Simulation summary

| formula | space group | case | method | remark | result |
|---|---|---|---|---|---|
| GaN(10-10), with one F on each top Ga and one H on each top N | - | Hf atom (in C8H25HfN4; bonded to 4 N, and to 2 F of the surface) of reacted Hf(NMe2)4 (turned into C8H25HfN4 (with H from the slab, on F)), surface concentration Γ = 1.01 nm⁻² | PBEsol ΔSCF on r2SCAN+rVV10 geometries | its lab check passed, but had no case like this; its calibration, in a metal, may not carry over; other products may be lower; less sure for a transition metal in a compound | core-level Hf 4f7/2 binding energy (from the vacuum level of the adsorbate-free surface, calibrated to one measured line) 21.46 eV |
| second intermediate in the aqueous cleavage of the Si-N bond of Si(CH2SiH3)(OH)2-NHSiH3 (a cluster model of SiCN) by F⁻ with NH4⁺ | - | 3 further explicit waters, etchant at 1 mol/L, its parts already together, associative path; at this point: adduct | B3LYP-D4/C-PCM | - | Si-N distance (bond to the leaving group) 2.087 Å; Si-F distance (new bond) 1.737 Å; angle between the new bond and the bond to the leaving group 176 degrees |
| antipolar orthorhombic (Pbca) ZrO2 with La on 6.25% of the cation sites and compensating vacancies on 1.56% of the O sites | - | clamped to the polar phase's (111) plane at +3% biaxial strain, in its own lowest orientation, one quasi-random Zr30La2O63 cell | PBEsol | not checked against measurements | shortest edge of the pseudocubic cell 5.147 Å; middle edge of the pseudocubic cell 5.152 Å; longest edge of the pseudocubic cell 5.325 Å |
| homogeneous gas-phase protolytic reaction between InCl2I and HI producing InClI2 and HCl | - | - | r2SCAN-D4//ωB97X-D3(BJ) | - | reaction enthalpy at 298 K -28.6 kJ/mol |
| bare θ-TaN(0001), ending in Ta | - | ordered monolayer of the amine C8H19N (R-NH2 → RNH2*, R = octyl), coverage 4.48 molecules nm⁻², 1 per surface cell | rev-vdW-DF2 | not checked against measurements | work function of the uncoated surface 5.31 eV |
| SiH(CH3)3* dissociation to Si(CH3)3* + H* on O/Ru(0001) with 9.8 O atoms/nm² | - | slab area 1.02 × 10⁻¹⁴ cm² per cell | rev-vdW-DF2 | this method missed its lab check on clean surfaces' barriers; the clean surface's value is doubtful; it binds differently on the clean surface | energy of the transition state less that on the clean surface, both relative to the gas -0.81 eV |
| θ-aluminium oxide | - | silicon–silicon complex (Si_{Al}–Si_{Al}), charge +1, spin 1/2, on the Al site with 4 O at a mean 1.77 Å and the Al site with 4 O at a mean 1.77 Å, about Cs symmetry, nucleus: Si with 4 O at 1.67 to 1.73 Å, part of the defect and with the most spin, mean of 2 alike | HSE06 | this charge is never the stable one | net spin on the atom (in its Voronoi cell) 0.267 electrons; net s spin on the atom (in its PAW sphere) 0.033 electrons; net p spin on the atom (in its PAW sphere) 0.061 electrons; net d spin on the atom (in its PAW sphere) 0.032 electrons |
| rhombohedral lanthanum aluminum oxide | - | fluorine–vacancy complex (F_{O}–V_{La}), ground-state structure at each charge state q | HSEsol | rough, as the host's stress is far from linear; not checked against measurements | pressure coefficient of the transition level's height above the valence band (-1/-2) 0 meV/GPa; pressure coefficient of the transition level's depth below the conduction band (-1/-2) -11 meV/GPa |
| aqueous reaction of NH3 with Ti(OH)3-NHTi(OH)3 (a model cluster for the oxidised surface of titanium nitride) that breaks the Ti–N bond | - | microsolvated by 3 extra waters, 1 mol/L etchant, metal binds the entering ligand first | ωB97M-V/C-PCM//B3LYP-D4 | this method missed its lab check; includes the metal's uptake of water; the metal may hold too few waters; forms with a further bridge, which can be much lower, were left out | Gibbs energy of the reactant complex relative to the separated reactants (25 °C) -42.2 kJ/mol; Gibbs energy of the first transition state relative to the separated reactants (Ti-N forms, 25 °C) -21.0 kJ/mol; Gibbs energy of the intermediate relative to the separated reactants (with the bond whole and a new group other than water on the metal, 25 °C) -45.3 kJ/mol; Gibbs energy of the product complex relative to the separated reactants (25 °C) -94.7 kJ/mol |
| hydroxylated β-Ga2O3(010) at a terminal OH coverage of 5.8 nm⁻² and a bridging OH coverage of 5.8 nm⁻² | - | surface Ga atom (bonded to 4 O, and to O of the adsorbate; 1.9 Å below the adsorbate-free surface's top heavy atom) beside the adsorbed product of the step OH* + MeSO3H → O3SMe* + H2O, surface concentration Γ = 0.73 nm⁻² | r2SCAN ΔSCF on r2SCAN+rVV10 geometries | its lab check passed, but had no case like this; its calibration, in a metal, may not carry over; the product may have lower forms | core-level Ga 2p3/2 binding energy (from the vacuum level of the adsorbate-free surface, calibrated to one measured line) 1123.00 eV |
| H_i near the SiO2/Si(001) interface, biaxially compressed by 1.5% | - | 1.4 Å inside a-SiO2 from interface 1, coordinated by 1 Si (q = +1) or 1 O (q = -1) | HSE06 | one site in one model; one charge is only metastable; its rebonding leaves an atom further out short of a bond; the H stays a proton, with its electrons on the stack's own atoms; this method missed its lab check; includes rebonding | mass-weighted displacement ΔQ between the charge states (+1/-1) 13.0 amu^½ Å |
| amorphous GaZnO_x (Ga/Zn = 2/1) | - | Ga atom (bonded to 4 O at 1.82 to 1.88 Å) (the lower in coupling of 2 such), sample 8, generated by quenching, no defect introduced | LAK on r2SCAN geometries | such values missed their lab check; a learned potential made the glass | quadrupole coupling C_Q of ⁷¹Ga -18.9 MHz |
| amorphous GaZnO_x (Ga/Zn = 1/1) | - | O atom (bonded to 2 Ga and 1 Zn; 3.98 Å from the defect) at interstitial H (charge +1; as a hydroxyl; nearest metals Ga at 2.4 Å, Ga at 2.5 Å, Zn at 2.8 Å, Zn at 2.8 Å and Ga at 3.0 Å) | HSE06 on r2SCAN geometries | such values missed their lab check; a learned potential made the glass | quadrupole coupling C_Q of ¹⁷O 5.41 MHz |
| amorphous InZnO_x (In/Zn = 1/5) | - | Zn atom (bonded to 5 O; 2.36 Å from the defect) at an O vacancy holding two H (charge +2; as one H on metal and a hydroxyl; the missing O was bonded to 2 In and 2 Zn; nearest metals Zn at 1.8 Å, In at 2.4 Å, In at 2.4 Å, Zn at 2.8 Å and Zn at 3.6 Å) | HSE06 on r2SCAN geometries | such values missed their lab check; a learned potential made the glass | quadrupole coupling C_Q of ⁶⁷Zn 8.9 MHz |
| divanadium nitride (V2N) | #162 | vacancy-assisted cadmium migration, at a V lattice site with a paired V vacancy, rich limits bounded by the pure elements or by spontaneously forming vacancies, no competing compounds included | r2SCAN | this method missed its lab check; diffusion in real samples may be far faster | activation energy of diffusion with equilibrium vacancies (V-rich) 5.02 eV; activation energy of diffusion with equilibrium vacancies (N-rich) 3.38 eV |
| the reaction Al(dmap)(CH3)* → Al(CH3)* + dmap* on Al/Cu-terminated θ-CuAl2(101) | - | dmap: 1-dimethylamino-2-propoxide | rev-vdW-DF2 | this method puts whole depositions too far uphill | reaction energy (each species adsorbed separately) 0.49 eV |
| Nb2N | P-31m | Zr migration by the vacancy mechanism, on Nb's site, paired with a vacancy of Nb, rich limits set by the pure elements or spontaneous vacancies, ignoring other compounds | r2SCAN | this method missed its lab check; diffusion in real samples may be far faster | activation energy of diffusion with equilibrium vacancies (Nb-rich) 6.03 eV; activation energy of diffusion with equilibrium vacancies (N-rich) 4.46 eV |
| Zn2SnO4 (P4122) with Mo at 3.12% of the Zn positions and a dopant density of 7.7×10^20 cm^-3 | - | neutral dopants periodically arranged on sites with 6-fold oxygen coordination, undoped lattice constants from r2SCAN, SOC omitted | r2SCAN | not checked against measurements | band velocity relative to the undoped band's (corrected for the array's band folding, at the Fermi surface) 0.98; spectral weight kept by the unfolded band (at the Fermi surface) 99 %; share of the band on Mo (at the Fermi surface) 0.7 %; share of the band on the replaced atom before doping (at the Fermi surface) 0.6 % |
| clean m-ZrO2(-111) | - | reaction Zr(SCH3)4* + 4 H* (on O) → Zr vacancy holding 4 H + Zr(SCH3)4(g) at a top Zr atom (originally bonded to 6 O), periodic surface cell, 1.33 nm² in area | HSE06-D3(BJ)//r2SCAN+rVV10 | not checked against measurements; a state may be metastable | desorption energy of the etch product 5.59 eV |
| a free-standing (111) film of 6 cation layers cut from polar orthorhombic (Pca21) Hf0.5Zr0.5O2 | - | polar axis c, Hf and Zr in alternate planes, with 1 × (OH⁻ added on the positive face and H⁺ added on the negative face), doped with 1 Si for Hf per 45 Å² cell, dopants in the outermost cation layer at the polarization's negative face | one-shot HSE06 on r2SCAN+rVV10 orbitals and geometries | not checked against measurements; includes a lasting rearrangement of the host; sensitive to the arrangement of H; the k-mesh can miss a band edge | ionisation energy (polarization's positive face) 7.34 eV; ionisation energy (polarization's negative face) 7.60 eV; electron affinity (polarization's positive face) 2.28 eV; electron affinity (polarization's negative face) 2.54 eV; theoretical band gap (counting any surface states) 5.1 eV |
| amorphous GaZnO_x (Ga/Zn = 1/2) | - | Zn atom (bonded to 5 O; to 4 O without the defect; 2.41 Å from the defect) at an O vacancy holding two H (charge +2; as one H on metal and a hydroxyl; the missing O was bonded to 4 Zn; nearest metals Zn at 1.8 Å, Zn at 1.9 Å, Zn at 2.1 Å, Zn at 2.4 Å and Zn at 3.4 Å) | HSE06 on r2SCAN geometries | such values missed their lab check; a learned potential made the glass | quadrupole coupling C_Q of ⁶⁷Zn -15.9 MHz |
| gaseous Se(OEt)2 | - | name: diethoxoselenium | binary-encounter-Bethe (BEB) theory on Hartree-Fock orbitals with an ωB97M-V threshold | this method missed its lab check | peak total electron-impact ionization cross section 17.1 Å² |
| superlattice of alternating (001) layers of perovskite SrTiO3 and SrZrO3 | - | 3/1 layers, relaxed at zero stress, Pc, referred to pseudocubic axes, a ≤ b | PBEsol | the same calculation in r2SCAN+rVV10 missed its lab check; the cell is polar, so this may be a frozen ferroelectric's response; omits the quantum motion that keeps real SrTiO3 non-polar | soft-mode frequency along a 29 cm-1; soft-mode frequency along b 29 cm-1; soft-mode frequency along c 110 cm-1; soft-mode share of the ionic permittivity along a 0.27; soft-mode share of the ionic permittivity along b 0.27; soft-mode share of the ionic permittivity along c 0.12 |
| hafnium mononitride (HfN) | #225 | freestanding (111) thin film (t = 1.69 nm), thickness 13 atomic layers, two Hf-terminated surfaces, T = 300 K, I ∥ [10-1], resolved by atomic-sphere weights | r2SCAN | magnetic here, unlike the bulk, perhaps spuriously; functionals differ widely on its moments | share of the ballistic conductance (layer 7 from the top, Hf) 12.6 % |